Relaxed structures from a DFT study of Ga on Si's site near the interface of SiO2 on the polar faces of GaN

They can include metastable forms and reference structures, such as a clean host or a free molecule. Learned potentials proposed many of the starting structures, and made any amorphous part.

A periodic cell (Ga80H6N75O73Si32, charge -1), relaxed in r2SCAN:
266
Lattice="11.4786 0 0 -0.4415 11.4701 0 0.483 -0.349 25.1699" pbc="T T T"
N 2.275 8.87 0.425
N 8.434 7.224 0.507
N 4.567 11.127 0.593
N 9.348 4.2 0.691
N 6.225 4.897 0.736
N 3.198 5.752 0.699
N 0.089 6.497 0.698
N 5.39 8.026 0.673
N 1.852 0.474 0.841
N 0.981 3.484 0.836
N 10.678 9.578 0.815
N 7.691 10.366 0.826
N 10.283 1.207 0.901
N 7.165 1.94 0.891
N 4.083 2.742 0.96
Ga 10.225 7.75 1.249
Ga 4.047 9.36 1.209
Ga 3.687 0.899 1.335
Ga 11.093 4.755 1.349
Ga 7.986 5.452 1.268
Ga 1.851 7.077 1.252
Ga 7.171 8.564 1.324
Ga 0.996 10.103 1.314
Ga 6.731 0.126 1.379
Ga 8.943 2.448 1.433
Ga 2.733 4.014 1.424
Ga 4.971 6.218 1.363
Ga 0.532 1.72 1.497
Ga 5.852 3.203 1.524
Ga 9.421 10.903 1.484
N 1.864 7.049 3.232
N 10.212 7.782 3.231
N 4.059 9.323 3.204
N 6.72 0.128 3.334
N 3.645 0.899 3.312
N 11.109 4.729 3.304
N 8.021 5.505 3.253
N 4.954 6.262 3.299
N 7.155 8.545 3.27
N 0.985 10.077 3.269
N 0.546 1.687 3.412
N 8.913 2.446 3.381
N 5.834 3.202 3.434
N 2.732 3.985 3.354
N 9.377 10.853 3.404
Ga 3.187 5.774 3.942
Ga 0.081 6.528 3.892
Ga 8.468 7.27 3.94
Ga 5.38 8.053 3.918
Ga 2.314 8.819 3.915
Ga 10.702 9.546 3.935
Ga 4.509 11.087 3.947
Ga 1.88 0.386 3.955
Ga 10.249 1.176 4.017
Ga 7.152 1.907 4.011
Ga 4.048 2.686 3.997
Ga 0.966 3.485 3.989
Ga 9.338 4.248 3.959
Ga 6.278 5.006 3.99
Ga 7.597 10.32 3.975
N 1.861 0.384 5.901
N 7.131 1.913 5.943
N 4.04 2.69 5.942
N 0.964 3.466 5.915
N 9.329 4.243 5.904
N 6.261 5.003 5.935
N 3.202 5.751 5.882
N 0.079 6.518 5.856
N 8.458 7.278 5.9
N 5.39 8.041 5.88
N 2.313 8.819 5.868
N 10.7 9.552 5.879
N 7.59 10.315 5.927
N 4.509 11.09 5.9
N 10.241 1.159 5.956
Ga 0.551 1.673 6.546
Ga 8.896 2.45 6.538
Ga 11.107 4.726 6.524
Ga 1.867 7.019 6.474
Ga 10.226 7.788 6.532
Ga 0.973 10.076 6.54
Ga 9.371 10.813 6.542
Ga 6.71 0.124 6.579
Ga 3.622 0.888 6.554
Ga 5.815 3.214 6.569
Ga 2.719 3.987 6.565
Ga 8.014 5.508 6.598
Ga 4.944 6.278 6.6
Ga 7.135 8.54 6.595
Ga 4.083 9.309 6.551
N 1.885 6.996 8.384
N 6.717 0.124 8.528
N 3.617 0.886 8.498
N 0.551 1.665 8.489
N 8.876 2.444 8.46
N 5.8 3.219 8.511
N 2.689 3.985 8.507
N 11.097 4.697 8.46
N 10.212 7.786 8.485
N 4.095 9.306 8.493
N 0.968 10.079 8.495
N 9.39 10.792 8.488
N 7.994 5.501 8.553
N 4.946 6.279 8.568
N 7.127 8.54 8.562
Ga 10.221 1.158 9.007
Ga 0.118 6.504 8.979
Ga 2.31 8.764 9.042
Ga 7.12 1.934 9.144
Ga 4.016 2.703 9.102
Ga 9.33 4.212 9.133
Ga 1.86 0.39 9.162
Ga 0.936 3.445 9.182
Ga 3.172 5.753 9.198
Ga 8.455 7.276 9.217
Ga 10.716 9.529 9.188
Ga 7.627 10.325 9.176
Ga 4.498 11.085 9.159
Ga 6.228 4.977 9.257
Ga 5.37 8.052 9.302
N 0.171 6.489 10.838
N 10.184 1.159 10.881
N 2.307 8.714 10.906
N 3.959 2.717 11
N 7.098 1.938 11.082
N 9.318 4.197 11.068
N 3.182 5.727 11.132
N 7.704 10.347 11.115
N 4.491 11.102 11.121
N 1.865 0.407 11.161
N 0.863 3.408 11.197
N 6.2 4.938 11.247
N 8.457 7.266 11.194
N 5.357 8.096 11.329
N 10.775 9.473 11.264
Ga 11.07 4.82 11.595
Ga 6.743 0.137 11.695
Ga 3.683 0.966 11.694
Ga 0.395 1.552 11.681
Ga 8.888 2.401 11.66
Ga 1.844 7.006 11.729
Ga 10.312 7.573 11.664
Ga 1.146 10.017 11.745
Ga 9.506 10.888 11.672
Ga 5.702 3.105 11.782
Ga 2.68 3.962 11.826
Ga 7.987 5.439 11.806
Ga 3.881 9.368 11.805
Ga 7.189 8.617 11.919
Ga 4.896 6.251 11.974
O 10.662 6.046 13.05
O 2.467 10.019 13.095
O 11.05 0.369 13.158
H 1.641 7.141 13.249
O 5.026 2.134 13.287
O 9.049 2.066 13.435
H 2.629 3.863 13.351
O 6.735 -0.099 13.454
O 8.239 5.32 13.591
O 7.469 8.986 13.692
O 4.987 6.089 13.786
Si 9.926 0.985 14.24
Si 9.661 5.607 14.266
Si 7.165 10.418 14.405
O 3.661 8.08 14.714
O 8.615 11.164 14.714
Si 5.146 2.501 14.881
O 6.229 3.727 14.938
Ga 2.698 9.584 14.918
O 10.239 4.307 15.015
Si 4.16 6.615 15.083
O 3.694 11.04 15.192
O 2.924 5.543 15.323
O 9.707 6.884 15.272
O 10.702 1.728 15.45
O 3.682 2.974 15.396
O 1.114 3.538 15.675
O 6.267 10.345 15.752
O 5.747 1.384 15.889
Si 11.028 3.245 15.941
Si 2.626 4.074 15.93
Si 5.409 -0.203 16.105
O 7.546 5.827 16.119
O 1.37 9.412 16.101
Si 6.952 4.302 16.253
O 4.977 6.686 16.535
Si 8.65 6.981 16.48
O 8.251 8.544 16.695
O 8.087 3.274 16.765
O 10.503 9.971 16.996
O 5.829 4.4 17.429
Si 0.558 9.599 17.442
O 10.534 3.362 17.5
O 2.737 4.173 17.522
Si 9.026 9.675 17.578
O 4.587 10.902 17.638
O 8.109 10.993 17.814
Si 5.438 5.911 17.896
O 9.283 6.532 17.904
Si 9.013 3.217 18.1
O 0.557 8.229 18.356
O 1.132 10.802 18.418
O 6.758 6.446 18.732
O 8.793 1.851 18.924
Si 2.871 4.923 18.922
O 4.21 5.844 18.945
Si 8.15 0.385 19.147
O 8.555 4.402 19.12
Si 8.301 6.007 19.089
O 9.32 9.144 19.087
Si 5.075 -0.097 19.168
O 1.592 5.872 19.198
O 6.576 0.441 19.433
O 4.115 1.2 19.361
Si 1.093 7.354 19.608
Si 1.341 -0.117 19.93
O 2.997 3.712 19.969
O 4.194 10.081 20.085
O 1.701 1.45 20.16
O 2.37 8.118 20.245
Si 3.177 2.147 20.286
O 10.847 11.052 20.323
Si 9.558 10.091 20.385
O 8.737 6.647 20.502
O 8.324 11.125 20.47
O 11.37 7.118 20.704
Si 2.977 9.44 20.954
O 1.82 10.568 21.005
Si 9.91 7.378 21.344
O 9.687 8.973 21.533
O 3.905 2.224 21.729
O 5.334 0.063 22.338
O 3.265 8.988 22.502
Si 4.806 1.491 22.826
O 9.732 6.77 22.872
O 5.75 8.969 23.392
O 4.913 4.488 23.488
O 11.065 4.567 23.538
O 2.315 5.06 23.54
O 1.126 7.653 23.485
O 6.022 2.249 23.597
O 9.745 2.233 23.61
O 8.351 4.426 23.611
O 6.985 6.578 23.639
O 1.099 1.211 23.723
O 7.768 -0.232 23.794
O 4.277 6.922 23.782
Si 2.271 8.724 23.773
O 8.33 8.652 23.794
Ga 5.582 10.705 23.774
O 9.894 10.674 23.819
Ga 0.742 5.906 23.906
Si 8.54 7.069 23.933
O 1.586 10.21 23.859
O 3.682 1.018 23.969
Si 9.772 3.773 24.037
Ga 6.592 4.018 23.962
Ga 10.835 0.912 24.1
Si 3.765 5.397 24.071
Si 5.737 7.567 24.071
Si 8.427 10.183 24.226
Si 2.278 0.284 24.252
H 7.616 1.561 25.034
H 1.471 3.076 24.983
H 11.108 9.35 24.969
H 4.659 2.423 25.116

A periodic cell (Ga80H6N75O73Si32, charge -1), relaxed in r2SCAN:
266
Lattice="11.4786 0 0 -0.4415 11.4701 0 0.483 -0.349 25.1699" pbc="T T T"
N 2.291 8.868 0.437
N 8.439 7.221 0.519
N 4.579 11.128 0.603
N 9.363 4.199 0.697
N 6.232 4.894 0.743
N 3.207 5.749 0.713
N 0.101 6.498 0.706
N 5.393 8.025 0.691
N 1.874 0.478 0.843
N 0.994 3.484 0.844
N 10.694 9.578 0.824
N 7.705 10.368 0.843
N 10.3 1.203 0.904
N 7.181 1.94 0.895
N 4.093 2.736 0.959
Ga 4.057 9.363 1.224
Ga 7.996 5.447 1.27
Ga 1.863 7.079 1.261
Ga 10.238 7.75 1.256
Ga 7.179 8.565 1.334
Ga 1.014 10.106 1.317
Ga 6.743 0.128 1.386
Ga 3.703 0.897 1.35
Ga 8.961 2.446 1.435
Ga 2.747 4.011 1.434
Ga 11.107 4.757 1.356
Ga 4.981 6.216 1.374
Ga 0.55 1.719 1.499
Ga 5.862 3.2 1.525
Ga 9.439 10.903 1.494
N 1.883 7.057 3.244
N 10.235 7.786 3.241
N 4.076 9.329 3.22
N 6.735 0.131 3.343
N 3.663 0.9 3.328
N 11.132 4.735 3.313
N 8.042 5.506 3.255
N 4.97 6.266 3.312
N 7.172 8.548 3.28
N 1.007 10.082 3.277
N 0.569 1.689 3.416
N 8.935 2.448 3.384
N 5.851 3.201 3.436
N 2.752 3.988 3.365
N 9.401 10.856 3.415
Ga 0.106 6.533 3.905
Ga 8.49 7.272 3.938
Ga 5.396 8.059 3.93
Ga 2.333 8.826 3.933
Ga 10.728 9.551 3.948
Ga 1.898 0.386 3.969
Ga 10.274 1.181 4.023
Ga 7.174 1.909 4.011
Ga 4.066 2.688 4.006
Ga 0.985 3.486 3.998
Ga 9.361 4.251 3.962
Ga 6.299 5.007 3.985
Ga 3.2 5.781 3.952
Ga 7.618 10.326 3.976
Ga 4.528 11.089 3.965
N 1.884 0.384 5.918
N 7.159 1.917 5.943
N 0.986 3.467 5.925
N 9.359 4.251 5.908
N 6.29 5.007 5.928
N 3.216 5.766 5.895
N 0.117 6.527 5.872
N 8.49 7.283 5.895
N 5.41 8.054 5.896
N 2.338 8.832 5.89
N 10.736 9.562 5.896
N 7.617 10.326 5.926
N 4.531 11.092 5.923
N 10.273 1.17 5.963
N 4.062 2.695 5.951
Ga 8.925 2.457 6.537
Ga 11.137 4.736 6.534
Ga 1.896 7.043 6.513
Ga 10.257 7.794 6.535
Ga 9.399 10.824 6.542
Ga 6.737 0.131 6.58
Ga 3.64 0.893 6.57
Ga 0.584 1.676 6.568
Ga 5.843 3.218 6.56
Ga 2.739 3.997 6.566
Ga 8.042 5.514 6.593
Ga 4.97 6.277 6.584
Ga 7.171 8.549 6.58
Ga 4.099 9.314 6.585
Ga 1.006 10.083 6.584
N 1.925 7.046 8.435
N 6.744 0.134 8.533
N 3.638 0.893 8.515
N 0.597 1.666 8.516
N 8.908 2.455 8.457
N 5.832 3.223 8.498
N 2.711 4.005 8.502
N 11.134 4.715 8.47
N 8.027 5.51 8.548
N 4.98 6.272 8.543
N 10.25 7.794 8.478
N 7.181 8.552 8.54
N 4.117 9.31 8.55
N 9.417 10.813 8.48
N 1.01 10.088 8.552
Ga 10.256 1.173 9.011
Ga 0.152 6.525 9.002
Ga 7.154 1.946 9.137
Ga 4.041 2.719 9.081
Ga 9.365 4.22 9.13
Ga 1.899 0.395 9.243
Ga 0.966 3.455 9.194
Ga 6.261 4.977 9.236
Ga 3.205 5.769 9.196
Ga 8.503 7.284 9.206
Ga 5.443 8.028 9.238
Ga 2.332 8.793 9.172
Ga 10.73 9.544 9.197
Ga 7.662 10.338 9.17
Ga 4.529 11.114 9.165
N 10.217 1.188 10.88
N 0.222 6.53 10.861
N 3.983 2.746 10.962
N 7.121 1.953 11.077
N 9.355 4.207 11.062
N 3.224 5.757 11.115
N 2.369 8.79 11.112
N 7.726 10.363 11.109
N 4.523 11.124 11.148
N 0.889 3.428 11.204
N 6.232 4.936 11.222
N 8.506 7.27 11.18
N 10.755 9.494 11.193
N 1.921 0.412 11.271
N 5.477 8.04 11.254
Ga 11.104 4.849 11.599
Ga 4.109 9.312 11.603
Ga 6.792 0.157 11.7
Ga 0.42 1.566 11.715
Ga 8.915 2.418 11.668
Ga 5.718 3.115 11.74
Ga 10.353 7.611 11.671
Ga 9.526 10.911 11.668
Ga 3.743 1.036 11.782
Ga 2.709 3.989 11.804
Ga 8.017 5.447 11.77
Ga 1.89 6.999 11.82
Ga 7.267 8.619 11.9
Ga 1.054 10.033 11.92
Ga 4.935 6.23 11.96
O 10.636 6.041 13.044
O 10.966 0.372 13.157
O 4.901 2.063 13.217
H 2.687 3.888 13.324
H 1.641 6.855 13.313
O 8.964 2.036 13.44
O 6.727 -0.078 13.452
O 8.196 5.31 13.557
O 1.109 9.718 13.646
O 7.417 8.978 13.682
O 4.974 6.075 13.77
Si 9.85 0.96 14.25
Si 9.617 5.591 14.239
Si 7.104 10.401 14.414
O 3.534 8.065 14.486
Si 5.005 2.45 14.824
O 3.586 10.838 14.835
O 8.549 11.142 14.753
O 6.131 3.638 14.855
Ga 2.384 9.446 14.877
O 10.149 4.271 14.98
Si 4.071 6.648 15.001
O 3.561 2.975 15.332
O 2.861 5.55 15.28
O 9.654 6.853 15.253
O 10.633 1.707 15.451
O 1.015 3.556 15.647
O 6.126 10.295 15.707
O 5.502 1.267 15.79
Si 10.936 3.231 15.928
Si 2.529 4.091 15.892
Si 4.733 11.135 15.915
O 7.431 5.84 16.03
Si 6.831 4.313 16.149
Si 8.564 6.962 16.429
O 4.859 6.782 16.471
O 1.676 9.202 16.501
O 8.223 8.537 16.644
O 7.955 3.295 16.699
O 10.576 9.826 16.893
O 5.673 4.446 17.285
O 4.239 10.816 17.438
O 10.4 3.35 17.474
O 2.625 4.179 17.483
Si 9.08 9.646 17.483
Si 0.564 9.487 17.564
O 8.2 10.996 17.667
Si 5.319 5.952 17.805
O 9.168 6.486 17.856
Si 8.864 3.204 18.043
O 0.415 8.151 18.503
O 0.979 10.756 18.533
O 6.648 6.44 18.661
O 8.594 1.828 18.833
Si 2.801 4.888 18.9
O 4.108 5.852 18.872
Si 4.909 -0.203 18.968
Si 8.054 0.31 18.975
Si 8.18 5.984 19.043
O 9.345 9.171 19.018
O 6.463 0.221 19.108
O 8.406 4.375 19.081
O 4.05 1.146 19.269
O 1.512 5.789 19.275
Si 1.012 7.266 19.702
O 2.994 3.651 19.905
Si 1.237 -0.147 20.036
O 4.05 10.035 19.979
O 1.678 1.405 20.234
Si 3.166 2.09 20.247
O 2.296 8.036 20.316
Si 9.463 10.09 20.349
O 8.191 11.086 20.337
O 8.639 6.622 20.451
O 10.735 11.082 20.459
O 11.288 7.034 20.793
Si 2.904 9.395 20.948
O 1.726 10.497 21.07
Si 9.799 7.344 21.324
O 9.54 8.94 21.477
O 3.956 2.185 21.657
O 5.354 0.035 22.324
O 3.271 8.979 22.493
Si 4.826 1.47 22.791
O 9.646 6.745 22.851
O 5.741 8.963 23.412
O 4.909 4.476 23.503
O 11.055 4.587 23.54
O 1.136 7.653 23.501
O 6.033 2.237 23.571
O 9.768 2.23 23.616
O 8.348 4.406 23.626
O 2.316 5.045 23.557
O 1.112 1.202 23.728
O 6.963 6.566 23.664
O 7.778 -0.236 23.806
O 4.266 6.917 23.797
O 8.315 8.647 23.822
Si 2.291 8.718 23.776
Ga 5.591 10.702 23.779
O 9.903 10.66 23.825
O 3.693 1.024 23.938
Ga 0.749 5.908 23.909
O 1.61 10.204 23.878
Si 9.779 3.771 24.042
Ga 6.591 4.002 23.963
Si 8.513 7.063 23.952
Ga 10.849 0.899 24.1
Si 3.765 5.388 24.086
Si 5.724 7.563 24.091
Si 8.435 10.179 24.242
Si 2.299 0.283 24.25
H 7.633 1.557 25.039
H 1.487 3.081 24.99
H 11.124 9.35 24.977
H 4.659 2.408 25.114

A periodic cell (Ga80H6N75O73Si32, charge -1), relaxed in HSE06:
266
Lattice="11.4786 0 0 -0.4415 11.4701 0 0.483 -0.349 25.1699" pbc="T T T"
N 2.272 8.863 0.429
N 8.429 7.219 0.505
N 4.561 11.121 0.6
N 9.344 4.195 0.693
N 6.218 4.889 0.736
N 3.195 5.743 0.699
N 0.086 6.49 0.702
N 5.385 8.018 0.678
N 1.849 0.465 0.844
N 0.975 3.476 0.839
N 10.673 9.571 0.817
N 7.683 10.358 0.834
N 10.275 1.201 0.903
N 7.159 1.933 0.895
N 4.077 2.732 0.961
Ga 10.221 7.743 1.247
Ga 4.042 9.353 1.21
Ga 3.681 0.891 1.339
Ga 11.088 4.748 1.349
Ga 7.979 5.446 1.262
Ga 1.848 7.069 1.251
Ga 7.166 8.554 1.321
Ga 0.991 10.094 1.31
Ga 6.724 0.12 1.381
Ga 8.937 2.443 1.432
Ga 2.729 4.005 1.422
Ga 4.966 6.21 1.361
Ga 0.526 1.712 1.493
Ga 5.844 3.196 1.522
Ga 9.416 10.897 1.482
N 8.014 5.498 3.248
N 1.857 7.041 3.23
N 10.205 7.774 3.228
N 4.052 9.315 3.202
N 6.712 0.121 3.334
N 3.637 0.892 3.313
N 11.102 4.723 3.302
N 4.947 6.254 3.296
N 7.148 8.537 3.267
N 0.978 10.069 3.266
N 0.538 1.679 3.408
N 8.905 2.44 3.378
N 5.826 3.195 3.431
N 2.725 3.977 3.35
N 9.37 10.845 3.401
Ga 1.871 0.378 3.948
Ga 3.179 5.766 3.936
Ga 0.074 6.521 3.886
Ga 8.461 7.262 3.934
Ga 5.373 8.044 3.913
Ga 2.307 8.811 3.91
Ga 10.694 9.538 3.928
Ga 4.502 11.079 3.943
Ga 10.241 1.169 4.01
Ga 7.145 1.9 4.006
Ga 4.04 2.679 3.993
Ga 0.959 3.477 3.983
Ga 9.33 4.241 3.953
Ga 6.27 4.999 3.983
Ga 7.589 10.312 3.969
N 0.069 6.51 5.849
N 1.851 0.376 5.893
N 10.231 1.151 5.948
N 7.121 1.906 5.936
N 4.031 2.683 5.936
N 0.954 3.459 5.907
N 9.319 4.236 5.897
N 6.252 4.997 5.927
N 3.192 5.743 5.875
N 8.45 7.271 5.892
N 5.381 8.032 5.873
N 2.304 8.81 5.86
N 10.69 9.543 5.871
N 7.58 10.307 5.92
N 4.5 11.082 5.894
Ga 3.612 0.881 6.543
Ga 0.541 1.666 6.534
Ga 8.886 2.443 6.527
Ga 11.097 4.719 6.514
Ga 1.857 7.01 6.465
Ga 10.216 7.779 6.524
Ga 4.073 9.3 6.539
Ga 0.962 10.067 6.527
Ga 9.362 10.804 6.531
Ga 6.702 0.117 6.567
Ga 5.806 3.208 6.558
Ga 2.709 3.979 6.555
Ga 8.003 5.501 6.588
Ga 4.935 6.269 6.591
Ga 7.125 8.532 6.585
N 8.865 2.438 8.447
N 11.086 4.689 8.448
N 1.872 6.987 8.373
N 6.706 0.117 8.514
N 3.605 0.878 8.487
N 0.54 1.657 8.476
N 5.789 3.214 8.5
N 2.677 3.976 8.495
N 7.982 5.495 8.542
N 10.2 7.777 8.475
N 4.084 9.296 8.479
N 0.955 10.069 8.479
N 9.379 10.783 8.475
N 4.934 6.271 8.556
N 7.115 8.532 8.551
Ga 10.209 1.15 8.989
Ga 0.105 6.495 8.968
Ga 2.297 8.756 9.023
Ga 1.844 0.379 9.14
Ga 7.109 1.927 9.127
Ga 4.006 2.697 9.085
Ga 9.318 4.206 9.118
Ga 4.489 11.075 9.137
Ga 0.924 3.437 9.169
Ga 6.217 4.971 9.248
Ga 3.161 5.745 9.184
Ga 8.443 7.268 9.205
Ga 10.704 9.52 9.175
Ga 7.615 10.317 9.16
Ga 5.358 8.043 9.288
N 0.153 6.48 10.826
N 10.172 1.151 10.861
N 2.292 8.707 10.884
N 3.948 2.708 10.984
N 1.848 0.393 11.139
N 7.085 1.933 11.062
N 9.305 4.192 11.052
N 3.17 5.718 11.117
N 7.692 10.343 11.097
N 4.476 11.094 11.097
N 0.845 3.399 11.18
N 6.188 4.934 11.236
N 8.443 7.262 11.181
N 10.762 9.465 11.248
N 5.341 8.091 11.312
Ga 3.658 0.953 11.633
Ga 8.876 2.394 11.636
Ga 11.054 4.813 11.582
Ga 10.297 7.567 11.648
Ga 9.494 10.882 11.648
Ga 6.729 0.133 11.673
Ga 0.381 1.544 11.66
Ga 1.83 6.997 11.705
Ga 1.135 10.004 11.729
Ga 5.692 3.1 11.769
Ga 2.664 3.952 11.807
Ga 7.977 5.434 11.795
Ga 3.864 9.362 11.777
Ga 7.173 8.616 11.9
Ga 4.88 6.246 11.962
O 10.642 6.042 13.037
O 11.04 0.372 13.131
O 2.457 9.985 13.077
H 1.624 7.137 13.229
O 5.028 2.167 13.28
H 2.609 3.846 13.336
O 6.718 -0.097 13.429
O 9.05 2.068 13.407
O 8.232 5.313 13.579
O 7.441 8.994 13.669
O 4.951 6.105 13.774
Si 9.917 0.985 14.212
Si 9.648 5.6 14.259
Si 7.149 10.426 14.379
O 8.604 11.165 14.669
O 3.617 8.06 14.766
Si 5.129 2.509 14.874
Ga 2.675 9.575 14.911
O 6.201 3.738 14.959
O 10.235 4.306 15.009
Si 4.132 6.597 15.087
O 3.684 11.02 15.182
O 2.903 5.519 15.31
O 9.684 6.869 15.271
O 10.685 1.722 15.426
O 3.66 2.961 15.391
O 1.097 3.519 15.677
O 6.263 10.36 15.732
O 5.722 1.381 15.87
Si 11.01 3.233 15.932
Si 2.605 4.058 15.927
Si 5.396 -0.204 16.088
O 7.528 5.815 16.128
O 1.335 9.439 16.085
Si 6.934 4.295 16.27
O 4.957 6.645 16.536
Si 8.632 6.966 16.483
O 8.234 8.525 16.706
O 8.072 3.266 16.766
O 10.478 9.951 16.991
Si 0.534 9.591 17.431
O 10.514 3.338 17.489
O 2.718 4.173 17.516
O 5.826 4.382 17.456
Si 9.008 9.659 17.582
O 4.581 10.904 17.624
O 8.095 10.977 17.817
Si 5.421 5.891 17.904
O 9.263 6.515 17.905
Si 8.997 3.202 18.096
O 0.558 8.212 18.332
O 1.091 10.79 18.417
O 6.741 6.429 18.739
O 8.769 1.838 18.918
Si 2.852 4.909 18.92
O 4.192 5.827 18.95
Si 8.133 0.372 19.143
O 8.546 4.387 19.119
Si 8.283 5.989 19.088
O 9.314 9.142 19.09
Si 5.062 -0.109 19.156
O 1.575 5.859 19.204
O 6.562 0.419 19.432
O 4.105 1.187 19.355
Si 1.077 7.345 19.594
Si 1.321 -0.132 19.929
O 2.977 3.692 19.957
O 4.176 10.072 20.072
O 1.694 1.43 20.16
O 2.355 8.106 20.228
Si 3.166 2.131 20.279
O 10.833 11.045 20.342
Si 9.543 10.088 20.386
O 8.724 6.633 20.495
O 8.312 11.122 20.465
O 11.35 7.128 20.688
Si 2.962 9.423 20.939
O 1.805 10.546 20.99
Si 9.89 7.374 21.332
O 9.658 8.965 21.529
O 3.898 2.213 21.717
O 5.326 0.064 22.354
O 3.25 8.968 22.485
Si 4.792 1.491 22.825
O 9.71 6.772 22.861
O 5.732 8.966 23.407
O 4.919 4.51 23.48
O 11.053 4.577 23.546
O 2.318 5.054 23.546
O 1.13 7.644 23.499
O 9.752 2.237 23.612
O 5.999 2.258 23.596
O 8.346 4.423 23.622
O 6.975 6.578 23.643
O 1.091 1.192 23.737
O 7.76 -0.239 23.812
O 4.265 6.927 23.796
O 8.312 8.647 23.804
Si 2.277 8.712 23.772
Ga 5.576 10.702 23.782
O 9.88 10.667 23.836
Ga 0.748 5.898 23.912
Si 8.529 7.065 23.931
O 1.605 10.201 23.863
O 3.669 1.024 23.968
Si 9.768 3.774 24.04
Ga 6.586 4.018 23.959
Ga 10.825 0.904 24.101
Si 3.764 5.399 24.073
Si 5.73 7.564 24.078
Si 8.416 10.175 24.239
Si 2.277 0.276 24.258
H 7.61 1.551 25.041
H 1.465 3.067 24.988
H 11.102 9.345 24.972
H 4.654 2.403 25.118
